First-principles data

We ran HSE06 on substitutional Os on the Hf site in monoclinic HfO2 (charge +1, spin 3/2, about C1 symmetry, nucleus: Os with 6 O at 1.89 to 2.05 Å, part of the defect and with the most spin) (remark: transition-metal guests' couplings missed their lab check; much of the isotropic part may be the PAW potential's error; the PAW potential made test molecules' isotropic parts too large; the orbital term is left out, and may be large; the isotropic part lacks core polarization; in a test radical the isotropic part was over 25% off the all-electron value) and found that its principal value of A(¹⁸⁹Os) with the smallest absolute value is -294 MHz, its intermediate-magnitude principal value of the ¹⁸⁹Os hyperfine tensor is -306 MHz and its largest-magnitude principal value of A(¹⁸⁹Os) is -314 MHz.